Computed values

B3LYP-D4/C-PCM with no outer waters gives aqueous-phase [GaF(H2O)5]2+ (singlet octahedral complex) an O–H distance for the bond involving the most positive hydrogen atom of 0.974 Å, a ZPE correction of 336.6 kJ mol⁻¹ and a coordination number of Ga of 6. B3LYP-D4/C-PCM with no outer waters gives aqueous [Fe(NH2OH)(OH)(H2O)4]⁺ (octahedral, quintet, ligand bound by 1 amine N, protonated at O on N; ligand, in any protonation state: hydroxylamine) an O–H distance for the bond involving the most positive hydrogen atom of 0.971 Å, a ZPE correction of 397.2 kJ mol⁻¹ and a coordination number of Fe of 6. B3LYP-D4/C-PCM with no outer waters predicts that [Ni(C5H7O2)(H2O)4]+ (solvent: water) (octahedral, triplet, ligand bound by 2 carbonyl O; ligand, in any protonation state: acetylacetonate) has an O–H distance for the bond involving the most positive hydrogen atom of 0.971 Å, a ZPE correction of 550.8 kJ mol⁻¹ and a coordination number of Ni of 6. B3LYP-D4/C-PCM with no outer waters gives the aqueous [Co(SO3)(H2O)5] complex (octahedral, quartet, ligand bound by 1 O; ligand, in any protonation state: sulfite) an O–H distance for the bond involving the most positive hydrogen atom of 0.971 Å, a ZPE correction of 351.9 kJ mol⁻¹ and a coordination number of Co of 6. B3LYP-D4/C-PCM with no outer waters gives [CeCl(H2O)7]3+ (solvent: water) (square antiprismatic, spin multiplicity 1) an O–H distance for the bond involving the most positive hydrogen atom of 0.973 Å, a ZPE correction of 446.9 kJ mol⁻¹ and a coordination number of Ce of 8. B3LYP-D4/C-PCM with no outer waters predicts that aqueous-phase [Fe(C4H5O6)(H2O)4]2+ (octahedral, sextet, ligand bound by 1 alcohol OH and 1 carboxyl O, protonated at alcohol O, carboxyl O and coordinated alcohol O; ligand, in any protonation state: L-tartrate) has an O–H distance for the bond involving the most positive hydrogen atom of 0.973 Å, a ZPE correction of 537.4 kJ mol⁻¹ and a coordination number of Fe of 6. B3LYP-D4/C-PCM with no outer waters predicts that aqueous [MoO2(C2H2O4)(C2O4)(OH)]⁻ (distorted octahedral, singlet, ligand bound by 3 carboxyl O, protonated at carboxyl O ×2; ligand, in any protonation state: oxalate) has an O–H distance for the bond involving the most positive hydrogen atom of 0.978 Å, a ZPE correction of 251.6 kJ mol⁻¹ and a coordination number of Mo of 6. B3LYP-D4/C-PCM with no outer waters gives aqueous [LaF2(H2O)6]⁺ (dodecahedral, singlet) an O–H distance for the bond involving the most positive hydrogen atom of 0.970 Å, a ZPE correction of 370.5 kJ mol⁻¹ and a coordination number of La of 8. B3LYP-D4/C-PCM with no outer waters gives the aqueous [MoF3(OH)(H2O)2] complex (distorted octahedral, triplet) an O–H distance for the bond involving the most positive hydrogen atom of 0.973 Å, a ZPE correction of 179.8 kJ mol⁻¹ and a coordination number of Mo of 6. B3LYP-D4/C-PCM with no outer waters gives aqueous-phase [Cu(C3H10N2)(H2O)3]2+ (square pyramidal, doublet, ligand bound by 2 amine N; ligand, in any protonation state: 1,3-diaminopropane) (remark: a structure keeps a stray imaginary mode) an O–H distance for the bond involving the most positive hydrogen atom of 0.972 Å, a ZPE correction of 573.7 kJ mol⁻¹ and a coordination number of Cu of 5. B3LYP-D4/C-PCM with no outer waters predicts that aqueous [ZrCl3(H2O)4]⁺ (pentagonal bipyramidal, singlet) has an O–H distance for the bond involving the most positive hydrogen atom of 0.973 Å, a ZPE correction of 269.3 kJ mol⁻¹ and a coordination number of Zr of 7. B3LYP-D4/C-PCM with no outer waters gives the aqueous [Au(C6H4N3)(H2O)] complex (linear, singlet, ligand bound by 1 ring N; ligand, in any protonation state: benzotriazole) an O–H distance for the bond involving the most positive hydrogen atom of 0.974 Å, a ZPE correction of 315.9 kJ mol⁻¹ and a coordination number of Au of 2. B3LYP-D4/C-PCM with no outer waters predicts that the [PtCl3(OH)3]²⁻ anion in water (singlet octahedral complex) has an O–H distance for the bond involving the most positive hydrogen atom of 0.971 Å, a ZPE correction of 114.1 kJ mol⁻¹ and a coordination number of Pt of 6. B3LYP-D4/C-PCM with no outer waters predicts that the aqueous [NbO(C2O4)(OH)(H2O)2] complex (distorted octahedral, singlet, ligand bound by 2 carboxyl O; ligand, in any protonation state: oxalate) has an O–H distance for the bond involving the most positive hydrogen atom of 0.973 Å, a ZPE correction of 239.5 kJ mol⁻¹ and a coordination number of Nb of 6. B3LYP-D4/C-PCM with no outer waters gives the aqueous [Co(S2O3)(H2O)5] complex (octahedral, quartet, ligand bound by 1 S; ligand, in any protonation state: thiosulfate) an O–H distance for the bond involving the most positive hydrogen atom of 0.971 Å, a ZPE correction of 363.7 kJ mol⁻¹ and a coordination number of Co of 6. B3LYP-D4/C-PCM with no outer waters gives the aqueous [Hf(CH3O3S)(OH)3(H2O)2] complex (distorted octahedral, singlet, ligand bound by 1 sulfuryl O; ligand, in any protonation state: methanesulfonate) an O–H distance for the bond involving the most positive hydrogen atom of 0.971 Å, a ZPE correction of 359.8 kJ mol⁻¹ and a coordination number of Hf of 6.